Calculated properties

We ran hybrid DFT (HSE06) on Cs2Rb2Ag2PAs [No. 6] and found that its calculated direct gap Eg,dir is 1.729 eV.